First-principles data

[r2SCAN] Mg6CuGaO8 (P4/mmm), neutral O vacancy (next to 2 Cu and 4 Mg), 32-atom cell: average outward movement of the atoms coordinating the defect site = -0.174 angstrom, largest displacement magnitude among host-lattice atoms = 0.818 angstrom
[PBEsol] indium gallium aluminum phosphide InGa2AlP4 (Pmm2), Va_Al^×, simulation box of 32 atoms: average outward movement of the atoms coordinating the defect site = -0.171 angstrom, largest displacement magnitude among host-lattice atoms = 0.218 angstrom
[r2SCAN] CaSn3Se4 (Cmmm), neutral Sn-on-Se antisite (next to 1 Ca and 5 Sn), 32-atom cell: average outward movement of the atoms coordinating the defect site = -0.020 angstrom, largest displacement magnitude among host-lattice atoms = 0.107 angstrom
[r2SCAN] ZnFePO5 (P-1), Va_Fe^× (site 1 of 2), simulation box of 32 atoms: average outward movement of the atoms coordinating the defect site = 0.203 angstrom, largest displacement magnitude among host-lattice atoms = 1.026 angstrom
[r2SCAN] intermetallic TaNb3Co8 (P3m1), Va_Co^× (site 2 of 4), simulation box of 36 atoms: average outward movement of the atoms coordinating the defect site = -0.069 angstrom, largest displacement magnitude among host-lattice atoms = 0.085 angstrom
[r2SCAN] intermetallic Ti3Co2Al3 (P-62m), Ti_Co^×, simulation box of 24 atoms: average outward movement of the atoms coordinating the defect site = 0.064 angstrom, largest displacement magnitude among host-lattice atoms = 0.085 angstrom
[r2SCAN+D3(BJ)] Sb2STe2 (P-1), Va_Te^× (site 1 of 3), simulation box of 30 atoms: average outward movement of the atoms coordinating the defect site = -0.146 angstrom, largest displacement magnitude among host-lattice atoms = 0.550 angstrom
[r2SCAN] Ti5Pt3 (Cmmm), neutral Pt vacancy (next to 4 Pt and 8 Ti), 32-atom cell: average outward movement of the atoms coordinating the defect site = -0.048 angstrom, largest displacement magnitude among host-lattice atoms = 0.185 angstrom
[r2SCAN] Hf2Cr3Mn (R-3m), neutral Cr vacancy, 24-atom cell: average outward movement of the atoms coordinating the defect site = -0.034 angstrom, largest displacement magnitude among host-lattice atoms = 0.077 angstrom
[r2SCAN+D3(BJ)] InGa3Se2S2 (P-3m1), Va_Ga^× (next to 1 In and 3 S), simulation box of 48 atoms: average outward movement of the atoms coordinating the defect site = -0.543 angstrom, largest displacement magnitude among host-lattice atoms = 1.200 angstrom
[r2SCAN] titanium iridium oxide Ti3IrO (I4/mcm), Va_Ti^× (14-fold site), simulation box of 30 atoms: average outward movement of the atoms coordinating the defect site = 0.008 angstrom, largest displacement magnitude among host-lattice atoms = 0.100 angstrom
[r2SCAN] intermetallic Zr6PdIn (Pm-3), Zr_In^×, simulation box of 32 atoms: average outward movement of the atoms coordinating the defect site = -0.007 angstrom, largest displacement magnitude among host-lattice atoms = 0.034 angstrom